Computed values

Task: estimate the LAK ΔSCF on r²SCAN geometries result for an O atom (neighbours Ga at 1.84 Å (which has 4 O), In at 2.09 Å (4 O), In at 2.14 Å (5 O); 2.75 Å from the defect) at an O vacancy (charge +2; the missing O was bonded to 2 In and 1 Ga; nearest metals In at 2.1 Å, In at 2.3 Å, Ga at 2.7 Å, Ga at 3.3 Å and Ga at 3.9 Å) in low-density amorphous InGaZnO4 (4.75 g/cm³) (remark: not checked against measurements; a learned potential made the glass; without the cell's charged background, about 0.2 eV higher per unit of positive charge).
Answer: core-level O 1s binding-energy shift (relative to its element's mean in the defect-free film) 0.19 eV